Computed values

formula & space group & functional & remark & ΔE vs. P4/mmm order [meV per atom] \\
\hline
ZrNbN$_2$ & Fd$\bar{3}$m, cubic & DFT-PBE & doubtful: it includes the strain energy of another functional's geometry & -23.34 \\
Nb$_2$CN & Imma, orthorhombic & SevenNet-0 (machine-learned potential) & - & -4.411 \\